AM05 run on tetragonal intermetallic ZnScZr2 (space group P4mm) finished: volume = 20.3 Å³/atom
hybrid DFT (HSE06) run on cubic barium aluminum niobium oxide Ba2AlNbO6 (space group Fm-3m), at the lattice parameters of Ba2AlBiO6 (remark: without LO-TO splitting) finished: top optical phonon = 726 cm-1
DFT (r2SCAN) run on tetragonal SiO2 (space group I-42d) finished: lowest optical phonon at the zone centre (negative if imaginary) = 142.2 cm⁻¹, mean lattice thermal conductivity at 300 K = 13.78 W/(m K), lattice thermal conductivity across the c axis at 300 K = 14.35 W/(m K), lattice thermal conductivity along the c axis at 300 K = 12.66 W/(m K), mean lattice thermal conductivity at 300 K with a single isotope of each element = 13.81 W/(m K); vs expt.: SiO2 (amorphous, fused silica): thermal conductivity = 1.4 W/(m K) (bulk); SiO2 (quartz, P3121): thermal conductivity = 11.4 W/(m K) (single crystal, along c, 273 K); SiO2 (α-quartz, P3121): thermal conductivity = 6.69 W/(m K) (single crystal, in the basal plane)
DFT (PBEsol) run on full-Heusler NbFe2Al, (110) plane strained biaxially by +2% finished: energy relative to the unstrained cell = 12.80 meV/atom, mean in-plane stress, positive in tension = 8.236 GPa
HSEsol run on L21 MnFe2Ga (space group Fm-3m) (remark: not the ground state) finished: calculated band gap = 0.00 eV
hybrid DFT (HSE06) run on Pd2Si (space group R-3m) finished: density of states within about 0.2 eV of the Fermi level = 0.184 states/eV per atom
MN12-SX run on orthorhombic intermetallic MgScPt (space group Cmcm), (001) in-plane biaxial strain of -4.5%, no out-of-plane cell relaxation finished: density of states within about 0.2 eV of the Fermi level = 0.442 states/eV per atom
DFT (PBEsol) run on NaSr2AcTeSe3 (space group Pm) finished: hole mass (harmonic mean over directions) = 0.608 m_e, shear modulus (Hill average) = 23.91 GPa, Young's modulus (Hill average) = 60.07 GPa, highest zone-centre vibration of the computed cell = 167.8 cm⁻¹, energy of mixing from NaSr2AcTe4 and NaSr2AcSe4 in the P2/m structure = 2.849 meV/atom, Poisson's ratio (Hill average) = 0.256
MACE-MPA-0 (machine-learned potential) run on tetragonal nickel gallium sulfide NiGa2S4 (space group I-4) finished: bulk modulus = 37 GPa
DFT (r2SCAN) run on tetragonal intermetallic MoNiGa (space group I4mm) finished: resistivity times mean free path, ρλ (in the basal plane) = 8.603 10⁻¹⁶ Ω m², resistivity times mean free path, ρλ (along c) = 12.71 10⁻¹⁶ Ω m²
DFT-LDA run on cubic intermetallic VIr7 (space group Fm-3m) finished: calculated band gap = 0.00 eV
PBEsol+D3(BJ)-ATM run on Rb2SeCl4Br2 (space group I4/mmm) finished: static permittivity = 8.4